Calculated properties

tetragonal InAsS4 [I-4, no. 82], S-on-As antisite by r2SCAN+rVV10 with HSE06 band edges -> zero phonon line (hole capture at charge -1) 1.58 eV, relaxation energy (hole capture at charge -1) 0.49 eV, mean phonon energy (hole capture at charge -1) 23 meV, lower bound on the Huang Rhys factor (hole capture at charge -1) 21.6, classical barrier to nonradiative capture (hole capture at charge -1) 0.61 eV, emission peak if radiative (hole capture at charge -1) 1.09 eV
rhombohedral K8At5Br3 [R-3m, no. 166], O on the Br site by r2SCAN+rVV10 with HSE06 band edges -> zero phonon line (electron capture at charge 0) 2.29 eV, relaxation energy (electron capture at charge 0) 1.83 eV